DFT results

monoclinic ordered PbS0.25Se0.75 in #11, neutral sulfur vacancy defect, 32-atom supercell, referenced to the pure elements
functional: PBEsol
formation enthalpy: 2.16 eV

Ti4SnC2P in P-6m2, (11-20) surface, 6.3 Å film
functional: PET-OMat-S (machine-learned potential)
E_surf: 2.10 J m-2

(11-20) trigonal LaSc2NO2 surface in #164, film thickness 4.8 Å
functional: r2SCAN
E_vac − EF: 2.51 eV

triclinic Bi5SbS4Te5 in #1, neutral bismuth-on-tellurium antisite defect (next to 2 Bi and 1 Sb), 30-atom simulation cell
functional: r2SCAN+D3(BJ)
calculated width of the largest electronic gap close to EF: 0.490 eV
calculated E_LUMO − E_HOMO: 0.000 eV

4H(a)-TaSe2
functional: r2SCAN+D3(BJ)
a-axis length: 3.449 Å
unit-cell edge length c: 25.69 Å
lab value: a = 3.436 Å (4Ha)

Zr2Fe3Rh in P63/mmc, neutral Fe vacancy, 36-atom cell
functional: PBEsol
remark: doubtful
average nearest-neighbor outward relaxation at the defect site: -0.012 Å
largest host-atom relaxation distance: 0.051 Å

(100) orthorhombic Zr5FePt2 surface in #55, film thickness 3.6 Å
functional: PBEsol
E_surf: 1.62 J m-2

trigonal ordered GaSe0.5S0.5 in #164, 2D form, 3-layer-thick film
functional: r2SCAN+D3(BJ)
⟨dNN⟩: 2.393 Å
distance between the outermost atomic planes: 20.55 Å
average interlayer spacing: 7.942 Å

tetragonal TiV2MoO10 in #75, neutral oxygen vacancy defect (next to 1 Mo), 28-atom supercell, referenced to the pure elements
functional: LDA
remark: doubtful: it includes the strain energy of another functional's geometry
formation enthalpy: 4.40 eV

(100) tetragonal AuCu2SiS4 surface in #121, film thickness 5.4 Å
functional: MACE-MPA-0 (machine-learned potential)
E_surf: 0.36 J m-2

triclinic MgSb2P2O10 in #1, carbon dopant on a phosphorus site (site 1 of 2), 1 in every 6 substituted
functional: r2SCAN+D3(BJ)-ATM
calculated width of the largest electronic gap close to EF: 1.396 eV
calculated E_LUMO − E_HOMO: 0.516 eV

TiVNi2SiGe3 in C2/m
functional: N12
remark: doubtful: it includes the strain energy of another functional's geometry
energy relative to the composition-weighted average of TiVNi2Si4 and TiVNi2Ge4 in their I4/mmm forms: 4.071 meV/atom